Calculated properties

orthorhombic perovskite CaCrO₃ by HSE06, on the structure from r²SCAN -> ε_inf 6.46
ZrMoO₅ (space group C2/c) by HSE -> ε_inf 3.34, minimum optical phonon frequency at q = 0 45 1/cm, highest phonon frequency at Γ with the non-analytical term correction 1008 1/cm
calcium pyrovanadate (space group P1̄) by r²SCAN -> ε_inf 3.78, minimum optical phonon frequency at q = 0 63 1/cm, highest phonon frequency at Γ with the non-analytical term correction 992 1/cm
ZrSnO₄ (space group P2/c) by r²SCAN -> ε_inf 4.38, minimum optical phonon frequency at q = 0 135 1/cm, highest phonon frequency at Γ with the non-analytical term correction 753 1/cm